Calculated properties

| Compound | System | Functional | Remark | Result |
|---|---|---|---|---|
| otherwise H-passivated Ge(001)-2×1 surface | reaction Al(CH3)3(g) → Al(CH3)2* + CH3* (dissociative adsorption) at the two atoms of one dimer (bare Ge and bare Ge), slab model with a 2.56 nm² lateral cell | r2SCAN+rVV10 | not checked against measurements | adsorption energy before reaction (negative if bound) -0.83 eV; reaction energy (from the separated reactants to the product) -1.93 eV |
| amorphous SiO2 (4.1 F nm⁻²) | ligand transfer F* + AlCl2(CH3) → Cl* + AlFCl(CH3), which hands Cl to a top Si atom (originally bonded to 3 O and 1 F), periodic surface cell, 1.45 nm² in area | rev-vdW-DF2//r2SCAN+rVV10 | not checked against measurements; one patch of a glass that a learned potential made; the surface is metastable, as it has a lower form | adsorption energy before reaction (negative if bound) -0.69 eV; reaction energy (from the separated reactants to the separated products) 0.26 eV; reaction energy (from the separated reactants to the adsorbed products, before desorption) -0.52 eV; desorption energy of the gaseous product 0.79 eV |
| hydroxyl-covered α-Al2O3(0001) surface bearing 15.3 bridging OH groups nm⁻² | reaction O-Co(C5H5)* + H2O → O-Co(OH)* + CpH (co-reactant's ligand exchange; following O-H* + CoCp2 → O-Co(C5H5)* + CpH; the grafted Co is bonded to one O and two OH of the surface), slab model with a 1.37 nm² lateral cell | ωB97M-V//r2SCAN+rVV10 | not checked against measurements; the reference surface isn't in its lowest form; the reference surface relaxed to a lower form; the surface rearranged as it relaxed | adsorption energy before reaction (negative if bound) -0.64 eV; reaction energy (from the separated reactants to the separated products) 0.90 eV; reaction energy (from the separated reactants to the adsorbed products, before desorption) 0.46 eV; desorption energy of the gaseous product 0.44 eV |
| Br-terminated Si(111) (one Br per surface Si atom) | etch step (*Si)3SiBr + MeOH(g) → (*Si)3Si(OCH3) + HBr(g) (MeOH replacing Br), simulation box with 1.15 nm² in-plane area | HSE06-D3(BJ)//r2SCAN+rVV10 with a ωB97M-V cluster correction | not checked against measurements | adsorption energy before reaction (negative if bound) -0.22 eV; reaction energy (from the separated reactants to the separated products) 0.15 eV; reaction energy (from the separated reactants to the adsorbed products, before desorption) -0.08 eV; desorption energy of the gaseous product 0.23 eV |